DFT results

| Compound | Space group | Case | Functional | Remark | Result |
|---|---|---|---|---|---|
| single Pd atom adsorbed at an A-type, square-microfaceted step of Hf(0001) | - | - | transition-state theory on r²SCAN+rVV10 with PBEsol's prefactor | this method missed its lab check on barriers; the slab's magnetism may be an artefact | jump rate per path over the step edge to the lower terrace at 25 °C 2.3e-09 s⁻¹; jump rate per path over the step edge to the lower terrace at 100 °C 3.9e-05 s⁻¹; jump rate per path over the step edge to the lower terrace at 250 °C 2.5 s⁻¹; jump rate per path over the step edge to the lower terrace at 400 °C 1200 s⁻¹ |
| Ti–N bond cleavage in Ti(OH)3-NHTi(OH)3 (a cluster model of an oxidized titanium nitride surface) by HF in aqueous solution | - | 3 further explicit waters, etchant at 1 mol/L, a path on which the metal first binds the new group | LC-ωPBE-D3(BJ)/SMD//B3LYP-D4 | this method missed its lab check; includes the metal's uptake of water; the metal may hold too few waters; forms with a further bridge, which can be much lower, were left out | G(intermediate) − G(separated reactants) at 25 °C (bond intact, new non-aqua ligand on the metal) -64.4 kJ/mol; Gibbs free energy of the product complex relative to the separated reactants at 25 °C -119.4 kJ/mol |
| substitutional tungsten (W_Hf) near the interface in an amorphous HfO2-on-SiO2 stack, both layers amorphous | - | 0.3 Å into the amorphous HfO2 from interface 2, at a site bonded to 7 O | DFT-HSE06 | one site in one model; includes a wider rearrangement of the stack; not converged with the cell's size; this method missed its lab check | (-2/-3) charge transition level above the a-SiO2 VBM 4.83 eV; trap level (-2/-3) below E_C of a-SiO2 2.65 eV |
| 4H-SiC | P63mc | B on Si's site next to C on Si's site, 4H polytype, charge 0, C1 symmetry, atom: the defect's B, with 3 C as neighbours | DFT-r2SCAN | further local modes may be missing | largest eigenvalue of the on-site force-constant matrix (all other atoms held fixed) 22.8 eV/Å²; middle eigenvalue of the on-site force-constant matrix with all other atoms held fixed 22.2 eV/Å²; lowest eigenvalue of the single-atom Hessian (all other atoms frozen) 11.9 eV/Å² |
| gas-phase ligand exchange MoO2(acac)2 + BCl3 → MoO2(acac)Cl + BCl2OC(CH3)(CHC(CH3)(O)) | - | acac: acetylacetonate | PBE0-D3(BJ)//ωB97X-D3(BJ) | not checked against measurements; part of the path wasn't followed, so the barrier may be higher | relative enthalpy ΔH of the singlet TS at 298 K (separated reactants as zero) 25.2 kJ/mol |
| reaction Ti(CH3)2Cp2* → Ti(CH2)(CH3)Cp2* + H* on Si-terminated C54-TiSi2(111) precovered with 2.8 (Cp) per nm² | - | 1.82 nm² cell | harmonic transition-state theory on rev-vdW-DF2 | this method missed its lab check on clean surfaces' barriers; the layer rearranges into a higher form than its reference, and a lower one may exist; may be too fast, as any rise to the separated fragments isn't counted | log10 of the forward rate constant in s⁻¹ at 200 °C 1.3; log10 of the forward rate constant in s⁻¹ at 300 °C 3.0; log10 of the forward rate constant in s⁻¹ at 400 °C 4.3 |
| acetic acid-assisted hydrolysis of the Si-N bond of Si(NH2)3-N(SiH3)2 (a cluster model of silicon nitride) in aqueous solution | - | 3 further explicit waters, etchant at 1 mol/L, associative path | LC-ωPBE-D3(BJ)/SMD//B3LYP-D4 | this method missed its lab check; the change with temperature is unreliable; probably overstates the barrier, as another protonated group would leave first; ωB97M-V's Si-N barriers are far below those from measured etch rates | log₁₀(k_TST/s⁻¹) per bond (80 °C, [etchant] = 1 M) 3.7 |
| BN | F-43m | interstitial Fe, charge +1, 1 unpaired electron | DFT-r2SCAN | - | shortest Fe–B distance around Fe (×2) 1.79 Å; Fe–B distance (3rd nearest B atom) 1.82 Å; 4th shortest Fe–B interatomic distance 1.83 Å; shortest Fe–N distance around Fe (×2) 1.89 Å; Fe–N distance (3rd nearest N atom) 1.94 Å; 4th shortest Fe–N interatomic distance 1.96 Å |